{"formula": "Y4Hf2TiSnO14", "sg": "C2/m, No. 12", "xc": "PBEsol", "effective mass of electrons [m₀]": 1.38}
{"formula": "VNiSi", "sg": "F-43m", "case": "Nb substituting for V, 1 in 8", "xc": "PBE", "unit-cell edge length a [Å]": 5.511, "average distance from the dopant site to its 4 nearest neighbors [Å]": 2.401, "relative change in mean atomic volume [%]": 1.615}
{"formula": "CrF2", "sg": "P21/c", "case": "Sb substituting for Cr, under -1.2% of biaxial strain in the (100) plane, 1 in 12", "xc": "r²SCAN+rVV10", "total spin magnetic moment of the cell [Bohr magnetons]": 45, "maximum local spin moment [Bohr magnetons]": 3.095}
{"formula": "KSbS2(001) surface", "sg": "C2/c, No. 15", "case": "film 5.9 angstroms in thickness", "xc": "r²SCAN", "ionization potential (IP) [eV]": 5.08}
{"formula": "Sr2RuSnO6", "sg": "I4/m, No. 87", "case": "lead at the tin position (Pb_{Sn}), substituted fraction x = 1/4", "xc": "PBEsol", "density of states within about 0.4 eV of the Fermi energy [states/eV per atom]": 0.333, "spin polarisation in the vicinity of the Fermi level [%]": -69.72, "total spin magnetic moment of the cell [Bohr magnetons]": 8.027, "maximum local spin moment [Bohr magnetons]": 1.051}
{"formula": "Al4SiO8", "sg": "C2/m, No. 12", "case": "neutral interstitial aluminum (Al_{i}), 26 atoms/cell", "xc": "PBE", "remark": "doubtful", "total spin magnetic moment of the cell [Bohr magnetons]": 0.500, "maximum local spin moment [Bohr magnetons]": 0.018}
{"formula": "BN", "sg": "P-6m2", "case": "sheet, 2 layers", "xc": "PW91", "effective mass of electrons [m₀]": 0.51}
{"formula": "Y2TaNbO8", "sg": "P1", "xc": "LDA", "remark": "doubtful: it includes the strain energy of another functional's geometry", "alloy formation enthalpy from the P21 parent compounds YNbO4 and YTaO4 [meV/atom]": 0.117}
{"formula": "ordered Hf0.25Zr0.5Ti0.25O2", "sg": "Pmm2, No. 25", "xc": "PBEsol0", "remark": "doubtful: it includes the strain energy of another functional's geometry", "alloy formation enthalpy from the P-4m2 parent compounds HfZr3O8 and HfTi3O8 [meV/atom]": 29.64}
{"formula": "Hf4CN3", "sg": "Pm-3m, No. 221", "case": "neutral missing carbon atom (v_{C}), supercell size: 32 atoms, reference: pure elements", "xc": "PET-OMat-S (machine-learned potential)", "formation energy E_f [eV]": 1.91}
{"formula": "LaPt2Si2", "sg": "Cmme", "case": "In substituting for Si (5-fold site), 1 in 12", "xc": "PET-OMat-S (machine-learned potential)", "substitution energy [eV]": 0.71}
{"formula": "MgZn2O3", "sg": "Cmc21", "case": "(100) surface, 9.7 Å film", "xc": "SevenNet-0+D3(BJ) (machine-learned potential)", "E_surf [J/m^2]": 1.24}
{"formula": "HfTi4N5", "sg": "Immm", "case": "(001) surface, 15.3 Å film", "xc": "PBE", "work function [eV]": 3.07}
{"formula": "CoCu3", "sg": "Pm-3m, No. 221", "xc": "MACE-MPA-0 (machine-learned potential)", "heat of formation [eV/atom]": 0.16}
{"formula": "iron diboride(100) surface", "sg": "Pnma, No. 62", "case": "film 9.6 angstroms in thickness", "xc": "LAK", "work function [eV]": 5.06}
{"formula": "Al4N3P", "sg": "P3m1, No. 156", "case": "sulfur at the phosphorus position (S_{P}), substituted fraction x = 1/4", "xc": "PBEsol", "substitution energy [eV]": -0.71}